Computed values

Na3LiAgCl3Br2 [Imm2] by r2SCAN+rVV10 => mean atomic volume 22 Å³ per atom
Co₄Ag₃Pd [R3̄m] by MACE-MPA-0 (machine-learned potential) => mean atomic volume 14 Å³ per atom